{"compound": "AgCuGa2Se4", "space_group": "I-4", "system": "vacancy on the Ag sublattice", "method": "HSE06", "(0/-) charge transition level above the VBM [eV]": 0.05, "(0/-) charge transition level below the CBM [eV]": 1.26}
{"compound": "Cu2SiSe3", "space_group": "Cc", "system": "antisite Si on the Cu sublattice, Wyckoff position 4a (0.01, 0.25, 0.5)", "method": "r2SCAN with HSE06 band edges", "remark": "further charges may be stable", "(3+/+) charge transition level above the VBM [eV]": 0.23, "(3+/+) charge transition level below the CBM [eV]": 1.16, "(+/-) charge transition level above the VBM [eV]": 0.88, "(+/-) charge transition level below the CBM [eV]": 0.52}
{"compound": "ordered Mg0.5Cd0.5GeAs2", "space_group": "I-4", "system": "hole self-trapping", "method": "r2SCAN+rVV10", "remark": "no self-trapped carrier was found", "trapping energy [eV]": 0.00}
{"compound": "Y3BiO7", "space_group": "P-1", "system": "Fe-for-Bi substitution, Wyckoff site 1b, x = 0, y = 0, z = 0.5, at equilibrium with the host's decomposition phases", "method": "r2SCAN with HSE06 band edges", "defect formation energy with EF halfway between the VBM and CBM [eV]": 1.07}
{"compound": "W0.75Mo0.25Se2", "space_group": "P63/mmc", "system": "random mixed crystal", "method": "r2SCAN+rVV10", "V/N [Å³ per atom]": 21}
{"compound": "ordered Ba0.75Sr0.25O", "space_group": "Cmmm", "system": "vacancy on the O sublattice, Wyckoff position 4i (0, 0.26, 0)", "method": "r2SCAN with HSE06 band edges", "remark": "further charges may be stable", "PL band width W(300 K) for hole capture by the +1 state [eV]": 0.46}
{"compound": "yttrium oxyfluoride (YOF)", "space_group": "Pnma", "system": "(100) surface plane, O termination above Y, from the bulk band edges", "method": "r2SCAN", "electron affinity χ [eV]": -0.1}
{"compound": "V6Si5", "space_group": "Ibam", "system": "neutral vacancy on the Si sublattice, lattice site 4a (0 0 0.25), μ_Si at the Si-rich limit", "method": "r2SCAN", "formation energy E_f [eV]": 2.7}